Computed values

[HSE12s] Zn6Ni5Ir (No. 65): computed band gap Eg = 0.0 eV
[r2SCAN meta-GGA] In3Ti4Hf2 (No. 12): computed band gap Eg = 0.0 eV
[SOGGA] CrNb4Si3 (No. 140): computed band gap Eg = 0.0 eV
[r2SCAN meta-GGA] K3H2F(100) surface (No. 71), film thickness 7.7 Å: computed band gap Eg = 3.2 eV